At the DFT-r2SCAN level, MgSc2Fe in #123 (under biaxial strain of +2% in the (001) plane, other dimensions fixed) shows a min. optical phonon freq. at Γ (imag. as negative) of 133.4 cm^-1.
At the DFT-HSE06 level, Mg2Pb2SSe3 in #156 shows a V/N of 31.2 Å3/atom.
According to rev-vdW-DF2, Au2AlInO4 in #166 (remark: doubtful: it includes the strain energy of another functional's geometry) has a ΔEf of -1.50 eV per atom.
At the DFT-r2SCAN level, BaSrSn2F12 in #166 shows a theoretical lowest direct bandgap of 5.897 eV.
According to DFT (LDA), Ag2Al in #59 ((001)-plane biaxial strain: -1.5%) has a theoretical VBM–CBM gap of 0.00 eV.
At the WC level, Cs2AgAuSe2 in #187 shows a second-order elastic constant C44 of 15.13 GPa, a Poisson's ratio (Voigt–Reuss–Hill average) of 0.286, a longitudinal acoustic velocity (polycrystalline average) of 2.984 km s⁻¹, an aggregate shear-wave velocity VS of 1.634 km s⁻¹ and a Debye temperature derived from elastic moduli of 171.8 K.
At the DFT-r2SCAN level, Sc4In3N7 in #139 (under an applied pressure of 6 GPa) shows a relative change in volume ΔV/V0 of -2.780 %.
According to DFT-PBEsol, Ba2CaAu in #59 (under biaxial strain of -2.4% in the (100) plane, other dimensions fixed) has a mean density of states in a window of roughly ±0.2 eV centred on EF of 1.050 states/eV per atom, an E(ε) − E(0) of 6.251 meV per atom and a mean in-plane stress (negative in compression) of -0.987 GPa.